Within PBEsol, C at a vacancy of Al near Al on Ru's site in Al3 Ru2 (space group I4/mmm, no. 139) (remark: not checked against measurements) is found to have a formation energy relative to that of interstitial C next to a vacancy of Ru of -0.50 eV.